Calculations on a Hf atom (bonded to 6 O at 1.92 to 2.22 Å; 4.0 Å from the defect's centre; 1.7 Å into the monoclinic HfO2 from the interface) at interstitial H (charge +1; 0.5 Å into the amorphous SiO2 from the interface) in a stack of monoclinic HfO2(001) on amorphous SiO2 with HSE06 ΔSCF (remark: atoms' shifts narrowly missed their lab check; one small model of the interface; the frozen core made Hf's shifts 21% too large in test molecules) yield a core-level Hf 4f binding-energy shift (relative to the mean line inside the monoclinic HfO2 without the defect) of -0.02 eV.